| compound | system | method | remark | barrier height from the adsorbed reactant to the transition state [eV] |
|---|---|---|---|---|
| the reaction SiCl2CH3* → SiClCH3* + Cl* on Mo(110) | - | RPBE//rev-vdW-DF2 | further bonds break past the saddle | 0.07 |
| RuO$_4$* → RuO$_3$* + O* on Ru(0001) already carrying 7.9 × 10¹⁴ NH/cm² | 1.02 nm² cell | RPBE//rev-vdW-DF2 | the layer rearranges into a higher form than its reference, and a lower one may exist; an adsorbed state may be short-lived; the top lies below the separated reactants or products | -0.31 |